First-principles data

Ru(dmbd)(CO)3/NH3 thermal ALD process for Ru on Ru(0001), doses: 10 Pa for 2 s then 100 Pa for 10 s, with 5 s purges, dmbd: 2,3-dimethylbutadiene by a mean-field microkinetic model on optB88-vdW//rev-vdW-DF2 (worse than guessing on published processes) (remark: this model missed its lab check; the model has no sink for the precursor's carbon, so any that stays limits growth; self-limited growth, with solid C favoured) => net growth per cycle (GPC) of Ru at 400 °C 1.5 atoms/nm²